First-principles data

r2SCAN on HSE06 geometries run on MgO in Fm-3m, Hf on Mg's site, charge 0, spin 1, about C2h symmetry, nucleus: Mg with 6 O at 2.10 to 2.18 Å, 2.95 Å from the atom with the most spin, mean of 2 alike (remark: the isotropic part lacks core polarization) finished: isotropic ²⁵Mg hyperfine coupling a = -2.90 MHz, axial ²⁵Mg hyperfine coupling b (A∥ = a + 2b) = -0.35 MHz